crystal	space group	functional	remark	piezoelectric strain coefficient (d15) [pC/N]	piezoelectric strain coefficient (d22) [pC/N]	piezoelectric strain coefficient (d31) [pC/N]	piezoelectric strain coefficient (d33) [pC/N]
ordered WTe0.5Se1.5	P3m1	r2SCAN+rVV10 and r2SCAN	signs depend on the cell's orientation	-1.6	0.2	0.1	-3.1